Computed values

- Hg<sub>2</sub>ZnS<sub>3</sub> in Cmc2<sub>1</sub>, vacant zinc site, in the growth limit that most favours this defect: r2SCAN with HSE06 band edges (remark: further charges may be stable) midgap formation energy 1.48 eV
- CuInSeS in Cc, indium antisite on the copper site, in the growth limit that most favours this defect: r2SCAN with HSE06 band edges midgap formation energy 0.48 eV
- rock-salt PbSe in Fm-3m, substitutional bismuth on the lead site, in the growth limit that most favours this defect: r2SCAN+rVV10 with HSE06 band edges (remark: further charges may be stable) midgap formation energy -0.02 eV
- C<sub>3</sub>H<sub>4</sub>BN<sub>2</sub>Cl<sub>3</sub> in P-1, vacant chlorine site, Wyckoff position 2i (0.26, 0.25, 0.94), chemical potentials set by the decomposition products: r2SCAN+rVV10 with HSE06 band edges midgap formation energy 2.58 eV